1. K₉Hg₅TlTe₅ [I-4, No. 82]: r²SCAN bulk modulus B 17 GPa
2. KY₂Th₆Al₁₄Te₂ [R-3m, No. 166]: r²SCAN bulk modulus B 68 GPa